Computed values

GaSb/In0.4375Ga0.5625As0.5625Sb0.4375 on In0.4375Ga0.5625As0.5625Sb0.4375(001) by HSE06 + spin-orbit coupling => conduction band offset of the second layer with respect to the first layer -0.608 eV, valence band offset of the first layer with respect to the second layer 0.329 eV, calculated band gap E<sub>g</sub> of the first layer 0.648 eV, calculated band gap E<sub>g</sub> of the second layer 0.368 eV
two-layer Mo<sub>6</sub>AgTe<sub>6</sub> slab by r2SCAN+rVV10 (remark: this method failed a lab check: work of separation) => W<sub>sep</sub> 0.344 J/m²
hexagonal Re(0001)/cubic Al(111) by r2SCAN+rVV10 => ideal work of separation 5.01 J/m², minimum distance across the interface d<sub>min</sub> 2.69 Å, work function difference (film minus the substrate) 0.837 eV
Imm2 Cu2GeTe3(010) on Fm-3m TiN(100) by r2SCAN+rVV10 => ideal work of separation 0.746 J/m², minimum distance across the interface d<sub>min</sub> 2.01 Å, work function difference (film minus the substrate) 2.00 eV
cubic Rb<sub>2</sub>O(110)/rhombohedral TlSbTe<sub>2</sub>(10-14) by r2SCAN+rVV10 with HSE06 band edges => valence band offset of the film with respect to the substrate -1.47 eV, conduction band offset of the film with respect to the substrate 1.16 eV
rhombohedral NiS(02-21)/cubic LiAlSi(110) by r2SCAN+rVV10 (remark: this method failed a lab check: work of separation) => ideal work of separation 1.55 J/m²
Pnma CaZrO3(100) on Fm-3m CaF2(110), fit 2 by r2SCAN+rVV10 with HSE06 band edges => valence band offset of the film with respect to the substrate 2.96 eV, conduction band offset of the film with respect to the substrate -0.900 eV
hexagonal Zr<sub>3</sub>InC<sub>2</sub> (P6<sub>3</sub>/mmc, #194) by r2SCAN => formation energy from the elements -0.92 eV per atom
Fm-3m LiBr(100) on P21/c HfO2(10-1) by r2SCAN+rVV10 with HSE06 band edges => valence band offset of the film with respect to the substrate 0.303 eV, conduction band offset of the film with respect to the substrate 0.771 eV
orthorhombic BaSiO<sub>3</sub>(001)/rhombohedral RhF<sub>3</sub>(11-20) by r2SCAN+rVV10 => ideal work of separation 1.27 J/m², minimum distance across the interface d<sub>min</sub> 2.04 Å, interface dipole Δ -2.96 eV
cubic CoO(100)/orthorhombic BaGeO<sub>3</sub>(001) by r2SCAN+rVV10 => ideal work of separation 0.850 J/m², minimum distance across the interface d<sub>min</sub> 2.14 Å, interface dipole Δ 1.77 eV
monoclinic Fe<sub>3</sub>Co<sub>7</sub> (C2/m, #12) by r2SCAN => calculated density 8.57 g/cm3, E<sub>hull</sub> (compound itself excluded from the hull) 17 meV per atom, cohesive energy of the solid 4.82 eV per atom, density of states at the Fermi level 0.71 per eV per atom
cubic Ir(110)/cubic Cu<sub>3</sub>VSe<sub>4</sub>(100), fit 3 by r2SCAN+rVV10 (remark: this method failed a lab check: work of separation) => ideal work of separation 1.95 J/m²
orthorhombic Bi<sub>2</sub>GeO<sub>5</sub>(100) contacted by cubic Ni<sub>3</sub>Ge(100) by r2SCAN+rVV10 with HSE06 band edges (remark: this method failed a lab check: a barrier's change between two metals on one substrate) => electron Schottky barrier 0.586 eV, hole Schottky barrier 2.95 eV
monoclinic Ba<sub>2</sub>TiO<sub>4</sub>(10-1)/orthorhombic Ta<sub>3</sub>N<sub>5</sub>(001) by r2SCAN+rVV10 => ideal work of separation 1.79 J/m², minimum distance across the interface d<sub>min</sub> 1.92 Å, interface dipole Δ -0.949 eV
D03 Fe<sub>3</sub>Ge by r2SCAN => formation energy from the elements -0.01 eV per atom
Pt(111) on BeAl2O4(100) (olivine structure) by r2SCAN+rVV10 => equilibrium interface separation d<sub>eq</sub> 2.09 Å
cubic SrSe(100)/monoclinic B<sub>4</sub>C(010) by r2SCAN+rVV10 with HSE06 band edges => valence band offset of the film with respect to the substrate -0.378 eV, conduction band offset of the film with respect to the substrate -1.22 eV
Pm-3m CoAl(100) on I-42d AgAlTe2(103), fit 2 by r2SCAN+rVV10 => minimum distance across the interface d<sub>min</sub> 2.35 Å, interface dipole Δ -1.36 eV
rhombohedral Pt<sub>3</sub>Te<sub>4</sub>(0001)/rhombohedral PdCoO<sub>2</sub>(01-12) by r2SCAN+rVV10 => ideal work of separation 0.847 J/m², minimum distance across the interface d<sub>min</sub> 2.51 Å, work function difference (film minus the substrate) -0.312 eV
cubic BaZrO<sub>3</sub>(110)/tetragonal PbTiO<sub>3</sub>(100) by r2SCAN+rVV10 with HSE06 band edges => valence band offset of the film with respect to the substrate -0.684 eV, conduction band offset of the film with respect to the substrate 1.14 eV
TiO<sub>2</sub>(110) [P4<sub>2</sub>/mnm]/tetragonal CdGeAs<sub>2</sub>(101) by r2SCAN+rVV10 with HSE06 band edges => valence band offset of the film with respect to the substrate -2.80 eV, conduction band offset of the film with respect to the substrate 0.116 eV
AlPd on a-HfO<sub>2</sub> by r2SCAN (remark: a learned potential made the glass; this method failed a lab check: effective work function on HfO₂) => metal gate effective work function 3.86 eV
rhombohedral Bi<sub>2</sub>GeTe<sub>4</sub>(0001) contacted by tetragonal YSi<sub>2</sub>(101) by r2SCAN+rVV10 with HSE06 band edges (remark: this method failed a lab check: a barrier's change between two metals on one substrate) => hole Schottky barrier 0.689 eV